Ta in place of one Ti atom in the top plane of the Ti(0001) surface was studied in rev-vdW-DF2 (remark: magnetic, but relaxed without spin), where its height of Ta above the clean surface's top atoms equals -0.18 Å, its displacement of Ta from the lattice site equals 0.18 Å, its distance from Ta to the nearest Ti equals 2.70 Å, its Bader charge of Ta equals -1.43 e and its largest displacement of a host atom equals 0.11 Å. Within r²SCAN+rVV10, the reaction 2 N(surface) + 3/2 O2(g) → 3 O(surface) + N2(g) on rearranged form of bare β-Si3N4(0001), after replacing 2 N by 3 O at 5.3 places per nm² (1.50 nm² cell) (remark: not checked against measurements; a rebuilt layer, which a real surface needn't reach; its edge-sharing tetrahedra may be unusually reactive; the slab may be too thin) is found to have a mean reaction energy (from zero up to this coverage) of -10.76 eV. A free-standing 1.06 nm thick (10-10) film of Co (P6_3/mmc, No. 194) (10 atomic layers, both faces Co-terminated and cut 0.71 Å above the next layer, 300 K, current along [0001]) was studied in r²SCAN on rescaled PBEsol geometries (remark: not checked against measurements), where its ballistic conductance per width (Fermi level shifted by -0.2 eV) equals 13.7 G₀/nm, its ballistic conductance per width (Fermi level shifted by -0.1 eV) equals 13.1 G₀/nm, its ballistic conductance per width (Fermi level shifted by +0.1 eV) equals 14.4 G₀/nm and its ballistic conductance per width (Fermi level shifted by +0.2 eV) equals 15.6 G₀/nm. breakdown of C2H5 already adsorbed on Co/Si-terminated CoSi(100) into CH3* and CH2* was studied in r²SCAN+rVV10//rev-vdW-DF2 (remark: the same calculation in rev-vdW-DF2 missed its lab check; the slab's lower magnetic state isn't used), where its activation barrier from the adsorbed reactant equals 1.40 eV. Within scalar-relativistic LDA, an isolated system of one neutral chlorine atom and one neutral yttrium atom (lowest electronic state found, head-on collision, by centre-of-mass energy) (remark: not checked against measurements) is found to have a distance of closest approach (at 1000 eV) of 0.537 Å and a distance of closest approach (at 3000 eV) of 0.3648 Å. Cl⁻ production by DEA to gas-phase Al(SiCl3)Cl2 with Al(SiCl3)Cl as the neutral fragment was studied in CCSD(T)//ωB97X-D3(BJ) (remark: not checked against measurements), where its thermochemical threshold energy at 0 K equals 1.43 eV. Within optB88-vdW//r²SCAN+rVV10, the reaction Ru(EtCp)2 → C14H17Ru* + H* (by C-H scission; Ru(EtCp)2 = bis(ethylcyclopentadienyl)ruthenium) at a full inhibitor layer of aniline (bound by aniline + OH* → C6H6N* + H2O; 3.6 per nm²) on wurtzite CoO(0001) with 5.7 bridging OH per nm² (a model of native cobalt oxide) (1.40 nm² cell) (remark: not checked against measurements; other bonds change too; this method nearly closes the oxide's gap) is found to have a reaction energy (from the separated reactants to the adsorbed products) of 0.09 eV. Within r²SCAN with HSE06 band edges, a Mo-on-Ta substitution (Mo_Ta) in ferroelectric LiO3Ta (R3c, No. 161) (remark: a further charge may be stable) is found to have a highest stable charge of 1 e and a lowest stable charge of -2 e. t-Hf0.5Zr0.5O2:Sr (P42/nmc) with 3.12% Sr on the cation sublattice and 1.56% charge-compensating V_O on the O sublattice (clamped to the polar phase's (111) plane at +3% biaxial strain, in its own lowest orientation, one quasi-random Zr16Hf15SrO63 cell) was studied in r²SCAN+rVV10 (remark: the tetragonal cell is distorted, and is tetragonal only on average), where its effective coordination number of O equals 3.2 and its mean bond length of O equals 2.140 Å. Within transition-state theory on r²SCAN+rVV10, one Kr atom in fluorinated silicate glass (SiOF) containing 7 at.% F (Si36F8O68 cell) (at one cell's bottleneck, in a ring of 11 Si and 11 O atoms, centred 1.65 Å from the nearest atom of the undisturbed glass, closest contact Kr to F 2.71 Å) (remark: not checked against measurements; the glass is a bond-switching model; may hold only below about 10^5 Pa; uncertain by an order of magnitude or more; a real film may be far more permeable) is found to have a log10 of the permeability in mol/(m s Pa) (that cell's, dilute gas, 25 °C) of -37.3. Within LC-ωPBE, a Si dangling bond backed by three Si atoms near the interface of SiO2 on Si0.75Ge0.25(001) under strain to Si (0.8 Å into the Si0.75Ge0.25 from interface 2, total charge 0, reaction: Si• + HF → Si-F + H) (remark: one path at one site in one model; the released atom ends up bonded, not free; not checked against measurements) is found to have an energy of the initial state relative to the neutral dangling bond alone and HF in the gas of 0.05 eV, an energy of the transition state relative to the neutral dangling bond alone and HF in the gas of 1.34 eV and a reaction energy from separated reactants to separated products of 0.28 eV. the fifth transition state in the aqueous cleavage of the Si-O bond of Si(NH2)3-OSiH3 (a cluster model of silicon oxynitride) by water (3 further explicit waters, in pure water, associative path; at this point: Si-O breaks) was studied in ωB97M-V/SMD//B3LYP-D4, where its Si-O Wiberg bond order (bond to the leaving group) equals 0.16, its intrinsic atomic orbital charge on the central Si equals 1.77 e and its intrinsic atomic orbital charge on the leaving O equals -1.04 e.